Simulation summary

| compound | symmetry | case | theory | remark | result |
|---|---|---|---|---|---|
| h-boron nitride | P63/mmc | (O_N + O_N) complex, at the measured lattice, charge -1, spin 1/2, about C1 symmetry, nucleus: B with 2 N at 1.45 to 1.48 Å and 1 B at 1.63 Å, 1.63 Å from the atom with the most spin | HSE06 | in a test radical the isotropic part was over 25% off the all-electron value | isotropic ¹¹B hyperfine coupling a 8.97 MHz; axial ¹¹B hyperfine coupling b (A∥ = a + 2b) 16.9 MHz |
| aqueous cleavage of the Si-O bond of Si(OH)3-OGe(OH)3 (a cluster model of SiGe's oxide) by HF with H3PO4 | - | 3 more waters included explicitly, 1 mol dm⁻³ etchant with its components already associated, proceeds associatively, not by the lowest path found | ωB97M-V/SMD//B3LYP-D4 | this method missed its lab check | Gibbs energy barrier at 25 °C (largest rise from the reactants or any minimum reached first) 65.4 kJ/mol |